We ran r2SCAN+rVV10 on a surface Mo atom (bonded to O and 10 Mo, and to O of the adsorbate; 1.1 Å below the adsorbate-free surface's top heavy atom; one of 4 alike) beside reacted H2O2 (split into 2 × OH (on Mo)) on Mo(110)-(2×1) with 0.5 ML of O in threefold hollow sites (coverage 0.89 × 10¹⁴ cm⁻²) (remark: other products may be lower) and found that its bond length Mo-O is 2.06 Å, its shortest bond length Mo-Mo is 2.56 Å, its longest bond length Mo-Mo is 3.25 Å and its bond length Mo-O (to the adsorbate) is 2.25 Å.